Task: estimate the GGA-PBE result for orthorhombic Nb2VSn in Ama2.
Answer: formation energy -0.11 eV/atom

Task: estimate the GGA-PBE result for a neutral Ba vacancy in Ba2LaCu2TaO8 in P4/mmm (28-atom cell, from the pure elements) (remark: doubtful: it includes the strain energy of another functional's geometry).
Answer: formation energy 7.67 eV